DFT results

Calculations on an O vacancy with added 2 F near the interface of amorphous HfO2 on monolayer WSe2 (within non-crystalline HfO2, 2.0 Å from interface no. 1) with HISS (remark: one site in one model; shallow levels aren't counted) yield a stable net charge for a Fermi energy anywhere between the band edges of the WSe2 monolayer of 0.00 e.